Simulation summary

GaBiPo (R-3m) | DFT-HSE06 | computed energy band gap: 0.00 eV
K4SeS (P4/mmm), gap: G0W0, wavelength: 589, thickness: 500 | r2SCAN with independent particles and G0W0's gap, at long wavelengths | independent-particle refractive index in the long-wavelength limit: 1.69 | Δn(ω→0) in the IPA: 0.001
AgCdVO4 (Fdd2) | DFT-HSE06 | HSE06 band gap: 3.06 eV
trigonal NaIrS$_2$ (P$\bar{3}$m1) | DFT-HSE06 | computed energy band gap: 2.22 eV